DFT results

r2SCAN+rVV10 gives Sc6SnBi2Te3 (space group C2/m, monoclinic) an ω_p of 3.50 eV, a root-mean-square Fermi velocity of 5.70 ×10⁵ m/s, an electrical resistivity times electron MFP of 23.7 ×10⁻¹⁶ Ω m², a smallest principal plasma frequency of 3.40 eV, a max. plasma freq. of 3.60 eV and an electrical resistivity times electron mean free path (ρ·λ) for transport along the best axis of 23.3 ×10⁻¹⁶ Ω m².
HSE06 gives Ba3SnP4 (space group Pnma, orthorhombic) a calculated E_g of 1.09 eV.
r²SCAN gives Ca2AgGe (space group P4/mmm, tetragonal) an Im ε_inter at ħω = 3 eV of 6.7 and an Im ε_inter at ħω = 5 eV of 4.3.
r2SCAN+U predicts that CeMn2SnO6 (space group R3, rhombohedral) has a cerium site moment of 0.05 μ_B.
r²SCAN gives TiW (space group P21/m, monoclinic) an elastic stiffness C44 of 53.5 GPa, an elastic stiffness C55 of 30.8 GPa, an elastic stiffness C66 of 74.3 GPa, an elastic stiffness C15 of -1.9 GPa, an elastic stiffness C25 of -0.8 GPa and an elastic stiffness C35 of -1.9 GPa.
r2SCAN+rVV10 gives La6RuSb2 (space group P-62m, hexagonal) an ω_p of 1.75 eV, a root-mean-square Fermi velocity of 2.19 ×10⁵ m/s, an electrical resistivity times electron MFP of 39.1 ×10⁻¹⁶ Ω m², a smallest principal plasma frequency of 1.64 eV, a max. plasma freq. of 1.94 eV and an electrical resistivity times electron mean free path (ρ·λ) for transport along the best axis of 31.5 ×10⁻¹⁶ Ω m².
r²SCAN gives hexagonal BaVS3 (space group P63/mmc) a small-sphere absorption in water over the 400–700 nm range of 8.6 μm²/μm³ and a small-sphere absorption in water over the 700–1350 nm range of 9.1 μm²/μm³.
r²SCAN predicts that Y2MgAu4Si3 (space group P-4m2, tetragonal) has an electron occupation of the 4d subshell per yttrium atom of 2.2, an yttrium 4d band centre (filled states only, Fermi level at zero) of -2.61 eV, an electron occupation of the 5d subshell per gold atom of 9.6, a gold 5d band centre (filled states only, Fermi level at zero) of -5.66 eV, an electron occupation of the 3p subshell per silicon atom of 3.3 and a silicon 3p band centre (filled states only, Fermi level at zero) of -3.63 eV.
r²SCAN gives Ni2ZnAl2 (space group P4/mbm, tetragonal) a formation energy of -0.45 eV/atom.
r²SCAN gives La3Pd8Cu (space group R3m, rhombohedral) a small-sphere absorption in water over the 400–700 nm range of 14 μm²/μm³ and a small-sphere absorption in water over the 700–1350 nm range of 4.4 μm²/μm³.
HSE06 predicts that CeCm5N6 (space group C2/m, monoclinic) has a calculated E_g of 0.00 eV.
r²SCAN predicts that 193Ir Mössbauer spectroscopy of Ti2Mn2Ir2ZnAl (space group P-4m2, tetragonal) has an Ir isomer shift δ (vs. Ir metal) of 0.98 mm/s.
r2SCAN shifted to the HSE06 gap predicts that Cs2Ca(CO3)2 (space group R-3m) has a refractive index perpendicular to the c axis at 589 nm of 1.70 and an index of refraction for c-polarized light (589 nm) of 1.55.
r²SCAN predicts that ScZrP2 (space group R-3m) has a B_0 of 121 GPa.
r²SCAN gives TiZn4 (space group Imma, orthorhombic) (remark: metallic, and in good metals electrons carry most of the heat) a B/G of 2.18, a P-wave velocity V_P of 4.95 km/s, a transverse sound velocity of 2.64 km/s, a mean sound speed of 2.95 km/s, a Debye temp. of 360 K and a minimum lattice thermal conductivity of 0.95 W/(m·K).
r2SCAN+U+rVV10 predicts that Tl2VCl4 (space group I4/mmm, tetragonal) has an electron occupation of the 6s subshell per thallium atom of 2.0, a barycentre of the filled part of the Tl 6s band referenced to the valence band edge E_v of -4.37 eV, an electron occupation of the 6p subshell per thallium atom of 0.7, an electron occupation of the 3d subshell per vanadium atom of 3.6, a barycentre of the filled part of the V 3d band referenced to the valence band edge E_v of -0.98 eV and an electron occupation of the 3p subshell per chlorine atom of 5.5.